DFT results

Task: estimate the r²SCAN result for Ba2Hf7O16 in R-3.
Answer: valence-band separation Ev1 − Ev2 0.02 eV

Q: What does r²SCAN give for K4Nb8SiO18(PO4)4 in P-4m2, tetragonal?
A: The E_hull is 0.0 meV per atom, the cohesive energy is 6.09 eV atom⁻¹ and the crystal density is 3.67 g/cm3.

Task: estimate the r²SCAN result for Ba2SrRhO6 in Fm-3m, cubic.
Answer: main component Vzz of the EFG tensor at Ba 0.39 ×10²¹ V/m², η of the EFG at Ba 0.00, magnitude of the Ba quadrupole coupling constant 2.23 MHz, maximum barium nuclear quadrupole resonance (NQR) frequency 1.11 MHz, main component Vzz of the EFG tensor at Sr 0.01 ×10²¹ V/m² and η of the EFG at Sr 0.00

Q: What does r²SCAN give for DyRuB2 in Pnma, orthorhombic?
A: The density of states at the Fermi energy is 0.63 per eV per atom.

Task: estimate the r²SCAN result for Ba2TbReO6 in Fm-3m, cubic.
Answer: density of states at the Fermi energy 0.41 per eV per atom

Task: estimate the r²SCAN result for Ti2NiPdGe2 in Pm, monoclinic.
Answer: mean Ti Bader volume 10.5 Å^3, mean Ni Bader volume 15.5 Å^3, mean Pd Bader volume 20.6 Å^3 and mean Ge Bader volume 19.6 Å^3

Task: estimate the r²SCAN+rVV10 result for C4H14ClErO9 in C2/c, monoclinic.
Answer: mh* (9° from a) 1.8 m_e, mh* along b 2.8 m_e and valence-band hole effective mass at an angle of 9° to the reciprocal axis c* 6.5 m_e

Q: What does r²SCAN give for Ni3PtSi4 in P21/m?
A: The mean interband ε″ (800–2500 nm) is 19.

Q: What does r²SCAN shifted to the HSE06 gap give for Gd3(BO3)2F3 in C2/c, monoclinic?
A: The direct absorption edge (α = 1 μm⁻¹) is 7.47 eV, the calculated excess of the optical onset over the energy gap is 0.11 eV, the direct absorption edge (α = 10 μm⁻¹) is 8.21 eV, the direct optical absorption coefficient α at λ = 589 nm is 0.00 per μm and the maximum theoretical PV efficiency for a 0.5-micrometer-thick absorber (direct absorption only) is 0.0 %.

Task: estimate the HSE06 result for Pu2Br4F in R-3m, rhombohedral.
Answer: calculated energy band gap 0.00 eV

Q: What does r²SCAN give for AgPdF4 in C2/c, monoclinic?
A: The separation of the two highest valence bands in the VBM spin channel is 0.00 eV.

Task: estimate the r²SCAN+rVV10 result for RbK2YCl6 in R3, rhombohedral.
Answer: density-of-states mass of conduction electrons 4.8 m_e, 300 K effective density of conduction-band states NC 2.7e+20 cm^-3, energy separation between the two lowest conduction bands 0.01 eV, hole effective mass 30 m_e, mdh* 31 m_e and hole effective density of states (Nv) at 300 K 4.4e+21 cm^-3